DFT results

C on O's site with added F near the interface of amorphous Al2O3 on amorphous InGaZnO4 (1.2 Å into the amorphous InGaZnO4 from interface 1) was studied in HSE06 (remark: one site in one model; includes a wider rearrangement of the stack; a nearby site is lower; a lower state of another sort isn't counted; not checked against measurements), where its binding energy with respect to atomic F (positive = exothermic binding), q = +3 → +3 equals 5.27 eV, its dissociation energy for release of a free F atom, E_F = E_VBM of a-InGaZnO4 equals 1.11 eV, its energy gain on capture of a free F atom (positive if bound), Fermi level at the centre of the a-InGaZnO4 gap equals 2.42 eV and its F binding energy with E_F at the conduction band edge of a-InGaZnO4 (free-atom reference, positive = bound) equals 3.73 eV.